Calculated properties

According to HSE06, tetragonal Ti$_2$IrPtGe$_2$ (space group P$\bar{4}$m2, tetragonal) (remark: doubtful: it includes the strain energy of another functional's geometry) has a ΔE$_{mix}$ vs. F$\bar{4}$3m TiPtGe and F$\bar{4}$3m TiIrGe of -4.112 meV atom⁻¹.

At the PBEsol level, cubic Zr$_4$Rh$_4$As$_3$P (space group P$\bar{4}$3m, cubic) shows a hole effective mass (harmonic mean over directions) of 0.371 m_0, a G$_H$ of 63.08 GPa, a polycrystalline Young's modulus (Hill) of 167.9 GPa, a maximum phonon frequency at Γ (simulation cell) of 279.8 cm^-1, a ΔE$_{mix}$ vs. F$\bar{4}$3m ZrRhAs and F$\bar{4}$3m ZrRhP of 3.228 meV atom⁻¹ and a VRH Poisson's ratio of 0.331.

According to PBEsol, BaPtO3 (space group Cmcm) has a formation energy from the elements of -1.52 eV/atom.

At the PET-OMat-S (machine-learned potential) level, CdGaBiSe (space group R3m) shows a volume of 32.0 Å3/atom.

According to PET-MAD-S 1.6 (machine-learned potential), orthorhombic BaSI (space group Immm, orthorhombic) has a G$_H$ of 8.30 GPa, a polycrystalline Young's modulus (Hill) of 21.66 GPa, a VRH Poisson's ratio of 0.304, a longitudinal acoustic velocity (polycrystalline average) of 2.684 km/s, a polycrystalline transverse sound velocity of 1.424 km/s and a Debye temperature from elastic constants of 138.5 K.

According to AM05, ScWN3 (space group Pm) has a hole effective mass (harmonic mean over directions) of 0.255 m_0.

According to PBEsol, tetragonal Y$_2$SiMoO$_8$ (space group I$\bar{4}$, tetragonal) (-1.2% equibiaxial strain in (001)) has a volume of 11.3 Å3/atom.

At the HISS level, orthorhombic ScRhPtAu (space group Pmmm, orthorhombic) (remark: without LO-TO splitting) shows an ω$_{max}$(Γ) of 230 cm^-1.

According to r2SCAN, tetragonal ScHfCu$_4$ (space group P4/mmm, tetragonal) has a volume of 14.9 Å3/atom.

At the PBEsol level, Au2AgGa (space group P4/mmm) shows an in-plane ρ$_0$ × λ (⊥ c) of 7.850 10⁻¹⁶ Ω m² and a ρλ along the c-axis of 9.376 10⁻¹⁶ Ω m².

At the rVV10 level, Hf2SnS2Se4 (space group P3m1) (+1% uniaxial strain along [11-20]) shows a volume of 25.3 Å3/atom.

According to AM05, rhombohedral CaCdSe$_2$ (space group R$\bar{3}$m, rhombohedral) (remark: without LO-TO splitting) has an ω$_{max}$(Γ) of 206 cm^-1.